According to r²SCAN+rVV10//rev-vdW-DF2, decomposition of adsorbed Rh(CH₂CHCH₂)₃ to adsorbed Rh(CH₂CHCH₂)₂ and adsorbed CH₂CHCH₂ on Rh(111) with 5.1 preadsorbed H atoms per nm² (1.57 nm² cell) (remark: the same calculation in rev-vdW-DF2 missed its lab check on clean surfaces' barriers; the clean surface was searched harder than the layer; only an estimate, as no saddle converged; the slab's lower magnetic state isn't used; the clean surface's value is doubtful) has an energy of the transition state less that on the clean surface, both relative to the gas of -0.01 eV.
According to HSE06 ΔSCF, a Si atom (bonded to 1 F at 1.58 Å and 3 O at 1.61 Å; bonded to the added F; 5.7 Å into the amorphous SiO2 from the interface) at a Si dangling bond (backed by three O) with added F (charge 0; 5.6 Å into the amorphous SiO2 from the interface) in a stack of nitrided SiO2 on Si(001) (remark: atoms' shifts narrowly missed their lab check; one small model of the interface; the frozen core made Si's shifts 12% too large in test molecules) has a core-level Si 2p binding-energy shift (relative to the same atom without the defect) of 1.03 eV.
At the transition-state theory on ωB97M-V//r²SCAN+rVV10 (no better than guessing on published processes) level, the initial uptake of Ge2H6 with no inhibitor on Si0.5Ge0.5(100)-(2×1), with one Cl on each dimer atom versus amorphous SiO2 with 4.1 OH per nm² (precursor at 10 Pa) (remark: r2SCAN+rVV10 missed its lab check on sticking probabilities; first steps on ideal surfaces, not a film's selectivity; one patch of a glass that a learned potential made; the limits are for a further step that takes 1 s or no time; the slab has a lower form; this approach missed its lab check on selectivity; uptake on Cl-terminated SiGe may be too low) shows a lower limit of log10 of the uptake rate on Cl-terminated SiGe over that on SiO2 (400 °C) of -4.2, a lower limit of log10 of the uptake rate on Cl-terminated SiGe over that on SiO2 (500 °C) of -5.3, a lower limit of log10 of the uptake rate on Cl-terminated SiGe over that on SiO2 (600 °C) of -6.2, a upper limit of log10 of the uptake rate on Cl-terminated SiGe over that on SiO2 (400 °C) of 0.4, a upper limit of log10 of the uptake rate on Cl-terminated SiGe over that on SiO2 (500 °C) of 0.4 and a upper limit of log10 of the uptake rate on Cl-terminated SiGe over that on SiO2 (600 °C) of 0.4.
At the DD-PBE0 level, F on O's site in amorphous In-Ga-Zn oxide (In:Ga:Zn = 1:2:1) (at an O site originally bonded to Ga at 1.88 Å, Ga at 1.93 Å, Ga at 1.98 Å) (remark: a learned potential made the glass; not checked against measurements; one site in one model; includes a lasting rearrangement of the glass) shows a transition level below conduction band (+1/-1) of -0.61 eV.
According to r²SCAN+rVV10, the reaction Hf(NMe2)4 → C8H23HfN4* + H* (by C-H scission; Hf(NMe2)4 = tetrakis(dimethylamido)hafnium) on clean (110) facet of W (1.13 nm² cell) (remark: this method missed its lab check on barriers) has an activation barrier (from the adsorbed state) of 0.40 eV and a transition-state energy (relative to the separated reactants) of -3.62 eV.
At the harmonic transition-state theory on optB88-vdW//rev-vdW-DF2 level, the reaction RuCp2* → Ru(Cp)* + (Cp)* on Ru(0001) precovered with 5.0 O per nm² (1.59 nm² cell) (remark: the same calculation in rev-vdW-DF2 missed its lab check on clean surfaces' barriers; DFT didn't follow the whole path; may be too fast, as any rise to the separated fragments isn't counted) shows a log10 of the forward rate constant in s⁻¹ (200 °C) of -2.5, a log10 of the forward rate constant in s⁻¹ (300 °C) of 0.0, a log10 of the forward rate constant in s⁻¹ (400 °C) of 1.8 and a log10 of the reaction probability per collision from the gas (300 °C, if the layer doesn't block it) of -6.9.
At the r²SCAN with HSE06 band edges level, a substitutional Ir impurity (IrSi) in diamond cubic Si (in the growth that favours it most, with chemical potentials relative to the elements of -1.78 eV for Ir and 0 eV for Si) (remark: the defect may not keep this charge in a larger cell; not checked against measurements) shows a formation energy with Fermi level at valence band top (charge -2) of 5.05 eV.
At the scalar-relativistic PBE0 level, an isolated Li⁰–Ga⁰ atom pair (lowest electronic state found, relative to the separate atoms) (remark: not checked against measurements) shows an interaction energy (0.3 Å apart) of 770.7 eV, an interaction energy (0.35 Å apart) of 531.1 eV, an interaction energy (0.4 Å apart) of 382.8 eV, an interaction energy (0.45 Å apart) of 285.1 eV, an interaction energy (0.5 Å apart) of 216.3 eV and an interaction energy (0.6 Å apart) of 127.0 eV.